hcp hafnium metal | PBEsol (remark: without LO-TO splitting) | highest-frequency Γ mode without LO–TO splitting: 104 1/cm
SrHfSb$_{2}$Te$_{2}$ (space group P4mm) | r2SCAN | cell volume per atom: 28.6 Å³ per atom
In$_{3}$AlAs$_{4}$ (space group Pm) | LAK | cell volume per atom: 28.2 Å³ per atom
MoReSn$_{2}$S$_{8}$ (space group P3m1), +2.4% uniaxial deformation along [11$\bar{2}$0], cell otherwise fixed | rev-vdW-DF2 | electronic density of states near the Fermi level (within about 0.4 eV): 0.228 states/eV per atom
palladium diantimonide (space group C2/c) | PBEsol | shortest Pd nearest-neighbour distance: 2.592 Å | maximum distance from Pd to its first-shell neighbors: 2.594 Å
CaCdPb (space group P$\bar{6}$2m) | PET-OMat-S (machine-learned potential) | cell volume per atom: 28.9 Å³ per atom
rock-salt hafnium mononitride | PET-OMAD-S (machine-learned potential) | polycrystalline longitudinal elastic wave velocity v$_{l}$: 5.822 km/s | polycrystalline shear wave velocity: 3.369 km/s | elastic Debye temperature θ$_{D}$: 495.1 K [experiment: Debye temperature 291 K (NaCl type, 298 K, diffraction, X-ray Debye-Waller factors)]
Ga2B2N3As (space group P-6m2), on the lattice of Al2B2N3As | rev-vdW-DF2 | m$_{e}$*: 0.17 m0
Sr2ScReO6 (space group Fm-3m), +2.25% biaxial strain in the (001) plane, other dimensions held | optB86b-vdW (remark: doubtful) | magnetic moment per atom: 0.09 Bohr magnetons per atom
SnSiGe (space group Cm), +0.8% equibiaxial strain in (100) | GFN1-xTB (tight binding) | lowest optical phonon frequency at Γ (imaginary shown as negative): 45.96 1/cm
Ca$_{2}$AsVO$_{6}$ (space group I4/m), in the Ca$_{2}$SbVO$_{6}$ lattice | LDA | electronic density of states near the Fermi level (within about 0.2 eV): 0.512 states/eV per atom | spin polarisation near the Fermi level: 77.87 % | maximum local spin moment: 1.651 Bohr magnetons
MoSTe (space group R3m), -2.4% biaxial strain in the (0001) plane | r²SCAN+D3(BJ) | strain energy: 17.27 meV per atom | ⟨σ$_{∥}$⟩ (tension positive): -5.490 GPa
Sr$_{2}$ZrRuO$_{6}$ (space group P4/mmm), -1.5% uniaxial deformation along [001], cell otherwise fixed | SevenNet-l3i5 (machine-learned potential) | strain energy: 2.904 meV per atom | uniaxial stress (tension positive): -4.618 GPa
Nb$_{4}$As$_{3}$P (space group P1), 38% unlike-species pairs, P1 ordering | SevenNet-0 (machine-learned potential) | E$_{f}$: -0.70 eV per atom
KAu$_{3}$S$_{2}$ (space group C2/m) | PBE | E$_{f}$: -0.32 eV per atom
BeCuO$_{2}$ (space group I$\bar{4}$2d) | PBEsol | cell volume per atom: 8.7 Å³ per atom
NbMoN$_{2}$ (space group P$\bar{3}$m1) | PET-OMAD-S (machine-learned potential) | cell volume per atom: 10.2 Å³ per atom
Sr4HfO6 (space group R-3c) | PBE | cell volume per atom: 16.1 Å³ per atom
Co$_{3}$Ni$_{2}$Si$_{10}$ (space group C2/m) | PBE (remark: doubtful: it includes the strain energy of another functional's geometry) | E$_{f}$: -0.42 eV per atom
InGaAlP3 (space group P3m1) | optB88-vdW | E$_{f}$: -0.42 eV per atom
Sn$_{2}$Cd$_{2}$Se$_{3}$Te (space group P4/mmm) | PBEsol | E$_{f}$: -0.39 eV per atom
La$_{2}$FeAlO$_{6}$ (space group R$\bar{3}$), +2.4% uniaxial strain parallel to [1$\bar{1}$00] | PBEsol (remark: doubtful: the cells may be in different spin or electronic states, so their differences needn't come from the stated change) | maximum local spin moment: 3.956 Bohr magnetons | strain energy: 3.269 meV per atom | uniaxial stress (tension positive): 5.571 GPa
Cs2AgPCl6 (space group P4/mmm), at 6 GPa | PET-OMat-S (machine-learned potential) | cell volume per atom: 24.3 Å³ per atom
MnNiH$_{4}$ (space group P4/mmm) | PBEsol | electronic density of states near the Fermi level (within about 0.4 eV): 0.335 states/eV per atom